DFT results

- LiBC (space group P63/mmc, No. 194), 3 GPa: DFT-r2SCAN calculated band-gap energy 1.09 eV
- AgNO3 (space group R-3c, No. 167): GLLB-SC calculated band-gap energy 3.20 eV
- Al2AsSb (space group P-4m2, No. 115), under biaxial strain of -1% in the (001) plane: GW (G₀W₀@PBE) calculated band-gap energy 1.40 eV
- antifluorite Rb2Se (space group Fm-3m, No. 225), 2 GPa: DFT-HSE06 calculated band-gap energy 2.99 eV
- B2NAs (space group P-4m2, No. 115), uniaxial [110] strain of +1.5%: DFT-PBE calculated band-gap energy 0.00 eV
- AlB2N2P (space group I-4m2, No. 119), uniaxial [100] strain of -2.4%: HSE06@PBE calculated band-gap energy 1.67 eV
- NaLi2Bi (space group Fm-3m, No. 225): DFT-PBEsol calculated band-gap energy 0.36 eV
- CsAu3Te2 (space group P-3m1, No. 164), lattice parameters set to CsAu3Se2 values: SCAN calculated band-gap energy 1.56 eV
- Mg2Si (space group Fm-3m), -1% biaxial strain in the (110) plane: TPSS (remark: doubtful: the gap is so narrow that the bands may be crossed or inverted) calculated band-gap energy 0.02 eV; vs experiment: unstrained Mg2Si (Fm-3m): band gap = 0.8 eV (approximate value)
- Cs2AgBiBr6 (space group Fm-3m): HSE06@PBE calculated band-gap energy 2.16 eV; vs experiment: band gap = 1.95 eV (double perovskite, single crystal, indirect)
- β-Li3Sb, uniaxial [111] strain of -2.25%: GW (G₀W₀@PBE) calculated band-gap energy 1.35 eV; vs experiment: unstrained Li3Sb (β, Fm-3m): band gap = 1.25 eV
- TiSiC2 (space group P-4m2, No. 115), under biaxial strain of -0.8% in the (110) plane: HSEsol (remark: doubtful: the step to a band edge, which was taken from another method's bands, may not hold here) calculated band-gap energy 1.53 eV
- zinc blende SnC (space group F-43m, No. 216): GW (G₀W₀@PBE) calculated band-gap energy 1.30 eV
- MgHg2Te3 (space group I-4m2, No. 119): DFT-PBEsol (remark: doubtful: the gap is so narrow that the bands may be crossed or inverted) calculated band-gap energy 0.12 eV
- Al (space group Fm-3m), +0.5% biaxial strain in the (110) plane: DFT-PBE calculated band-gap energy 0.00 eV; vs experiment: unstrained Al (Fm-3m): band gap = 0 eV (a metal, no gap)
- α-KHF2 (space group I4/mcm): HSE06@PBE calculated band-gap energy 9.41 eV